First-principles data

Task: estimate the r2SCAN+rVV10 result for a Ru atom (in a molecule with no bond to the surface; bonded to 7 C) of intact adsorbed tricarbonyl(2,3-dimethylbutadiene)ruthenium on amorphous Al₂O₃ with 7.2 OH groups/nm² (coverage 0.90 per nm²) (remark: one small patch, and a learned potential made the glass; the surface is metastable, as it has a lower form).
Answer: shortest Ru–C bond length 1.90 Å, longest Ru–C bond 2.24 Å and z coordinate relative to the highest non-hydrogen atom of the slab without adsorbate 1.7 Å